* Ba$_{2}$ZrSnO$_{6}$ (P4/mmm), ordered, space group P4/mmm, 67% unlike pairs: PET-OMat-S (machine-learned potential) energy difference ΔE with respect to the Fm$\bar{3}$m ordered configuration 6.326 meV atom⁻¹
* Cs$_{2}$AgSbCl$_{6}$ (P4/mmm), ordered, space group P4/mmm, 67% unlike pairs: PET-MAD-S 1.6+D3(BJ) (machine-learned potential) energy difference ΔE with respect to the Fm$\bar{3}$m ordered configuration 21.51 meV atom⁻¹